First-principles data

[Boltzmann equation in r2SCAN] tetragonal Al2BiP (I-42d, no. 122), temperature: 300: Tr(κL)/3 at 300 K from DFT (r2SCAN) and the Boltzmann transport equation = 22.52 W m-1 K-1, lattice thermal conductivity along the least conductive direction at 300 K (BTE, r2SCAN) = 20.30 W m-1 K-1, lattice thermal conductivity anisotropy ratio κ_max/κ_min at 300 K (BTE, r2SCAN) = 1.16, mean phonon Γ/ω at 300 K (r2SCAN BTE) = 0.54 %, fraction of the phonon thermal conductivity carried by interband tunneling at 300 K (r2SCAN BTE) = 0.43 %
[Boltzmann equation in r2SCAN] orthorhombic Li2Si2O5 (LS2) (Pbcn, no. 60), temperature: 300: Tr(κL)/3 at 300 K from DFT (r2SCAN) and the Boltzmann transport equation = 8.09 W m-1 K-1, mean phonon Γ/ω (r2SCAN, 300 K) = 1.7 %, fraction of the phonon thermal conductivity carried by interband tunneling at 300 K (r2SCAN BTE) = 8.75 %
[Boltzmann equation in r2SCAN] orthorhombic ordered Mg0.5Zn0.5S (Pna2_1, no. 33), temperature: 300: Tr(κL)/3 at 300 K from DFT (r2SCAN) and the Boltzmann transport equation = 12.74 W m-1 K-1, lattice thermal conductivity along the least conductive direction at 300 K (BTE, r2SCAN) = 12.15 W m-1 K-1, lattice thermal conductivity anisotropy ratio κ_max/κ_min at 300 K (BTE, r2SCAN) = 1.11, mean phonon Γ/ω at 300 K (r2SCAN BTE) = 1.06 %, fraction of the phonon thermal conductivity carried by interband tunneling at 300 K (r2SCAN BTE) = 1.38 %
[Boltzmann equation in r2SCAN] orthorhombic AgMg2InSe4 (Pmn2_1, no. 31), temperature: 300: Tr(κL)/3 at 300 K from DFT (r2SCAN) and the Boltzmann transport equation = 1.78 W m-1 K-1, lattice thermal conductivity along the least conductive direction at 300 K (BTE, r2SCAN) = 1.68 W m-1 K-1, lattice thermal conductivity anisotropy ratio κ_max/κ_min at 300 K (BTE, r2SCAN) = 1.11, mean phonon Γ/ω (r2SCAN, 300 K) = 2.0 %, fraction of the phonon thermal conductivity carried by interband tunneling at 300 K (r2SCAN BTE) = 5.72 %
[Boltzmann equation in r2SCAN+rVV10] tetragonal Ga4GeSb2Te (I-4, no. 82), temperature: 300: Tr(κL)/3 at 300 K from DFT (r2SCAN) and the Boltzmann transport equation = 13.40 W m-1 K-1, lattice thermal conductivity along the least conductive direction at 300 K (BTE, r2SCAN) = 12.05 W m-1 K-1, lattice thermal conductivity anisotropy ratio κ_max/κ_min at 300 K (BTE, r2SCAN) = 1.17, mean phonon Γ/ω at 300 K (r2SCAN BTE) = 0.75 %, fraction of the phonon thermal conductivity carried by interband tunneling at 300 K (r2SCAN BTE) = 0.64 %
[Boltzmann equation in r2SCAN] tetragonal ordered ZnTe0.25Se0.75 (I-42m, no. 121), temperature: 300: Tr(κL)/3 at 300 K from DFT (r2SCAN) and the Boltzmann transport equation = 12.67 W m-1 K-1, smallest principal value of the lattice thermal conductivity tensor at 300 K calculated with the r²SCAN functional = 12.5 W m-1 K-1, lattice thermal conductivity anisotropy ratio κ_max/κ_min at 300 K (BTE, r2SCAN) = 1.02, mean phonon Γ/ω at 300 K (r2SCAN BTE) = 0.96 %, fraction of the phonon thermal conductivity carried by interband tunneling at 300 K (r2SCAN BTE) = 1.25 %
[Boltzmann equation in r2SCAN] polar orthorhombic hafnium(IV) oxide (Pca2_1, no. 29), temperature: 300, grain: 1: Tr(κL)/3 at 300 K from DFT (r2SCAN) and the Boltzmann transport equation = 11.02 W m-1 K-1, lattice thermal conductivity along the least conductive direction at 300 K (BTE, r2SCAN) = 10.27 W m-1 K-1, lattice thermal conductivity anisotropy ratio κ_max/κ_min at 300 K (BTE, r2SCAN) = 1.20, mean phonon Γ/ω at 300 K (r2SCAN BTE) = 1.66 %, fraction of the phonon thermal conductivity carried by interband tunneling at 300 K (r2SCAN BTE) = 3.39 %, r2SCAN-BTE mean phonon thermal conductivity κph at 300 K with 1 nm grains = 1.45 W m-1 K-1 [expt.: HfO2 (phase not stated): thermal conductivity 1.14 W/(m K) (298 to 698 K)]
[Boltzmann equation in r2SCAN] rhombohedral Mg2GaSbO6 (R3, no. 146), temperature: 300: Tr(κL)/3 at 300 K from DFT (r2SCAN) and the Boltzmann transport equation = 10.97 W m-1 K-1, smallest principal value of the lattice thermal conductivity tensor at 300 K calculated with the r²SCAN functional = 10.32 W m-1 K-1, lattice thermal conductivity anisotropy ratio κ_max/κ_min at 300 K (BTE, r2SCAN) = 1.09, mean phonon Γ/ω at 300 K (r2SCAN BTE) = 1.41 %, fraction of the phonon thermal conductivity carried by interband tunneling at 300 K (r2SCAN BTE) = 2.93 %